Calculated properties

Formula	Space group	Functional	Result
orthorhombic V₄P₂N	Pbam	r²SCAN	Drude plasma frequency 2.69 eV; Fermi velocity vF (rms) 2.33 ×10⁵ m/s; ρλ 16.8 ×10⁻¹⁶ Ω m²; plasma frequency along the direction where it is lowest 2.57 eV; plasma frequency along the direction where it is highest 2.79 eV; resistivity–mean free path product along the best axis 15.0 ×10⁻¹⁶ Ω m²
trigonal HfNb₃Cr₈	P3m1	r²SCAN	Drude plasma frequency 2.61 eV; Fermi velocity vF (rms) 2.48 ×10⁵ m/s; ρλ 19.9 ×10⁻¹⁶ Ω m²; plasma frequency along the direction where it is lowest 1.86 eV; plasma frequency along the direction where it is highest 2.91 eV; resistivity–mean free path product along the best axis 16.7 ×10⁻¹⁶ Ω m²
cubic Y₄GaAl₁₂	Im3̄m	r²SCAN	Drude plasma frequency 4.12 eV; Fermi velocity vF (rms) 5.51 ×10⁵ m/s; ρλ 17.9 ×10⁻¹⁶ Ω m²
tetragonal Sr₂Pt₄GaAl₃	P4̄m2	r²SCAN	Drude plasma frequency 4.92 eV; Fermi velocity vF (rms) 6.35 ×10⁵ m/s; ρλ 13.7 ×10⁻¹⁶ Ω m²; plasma frequency along the direction where it is lowest 3.35 eV; plasma frequency along the direction where it is highest 5.54 eV; resistivity–mean free path product along the best axis 10.7 ×10⁻¹⁶ Ω m²